At the rev-vdW-DF2 level, Ta-doped Ru(10-10) (one substitutional dopant, site 3.0 Å below the surface) (remark: this method missed its lab check on pure metals) shows a substitution energy (Ta taken from solid Ta, Ru returned to solid Ru) of -0.97 eV and a segregation energy (from the like site 4.6 Å deep, negative if this site is favored) of -0.22 eV.